| formula | symmetry | method | remark | formation energy [eV/atom] |
|---|---|---|---|---|
| Si6CGe5 | C2 | MS2 | doubtful: it includes the strain energy of another functional's geometry | 0.13 |
| Sc2In2S (scandium indium sulfide) | R-3m | PET-MAD-S 1.6 (machine-learned potential) | - | -1.04 |